PBEsol with the coupling to phonons gives orthorhombic Ca2GaSi3 (space group Imm2) an electronic specific heat coefficient γ of 6.79 mJ/(mol K²).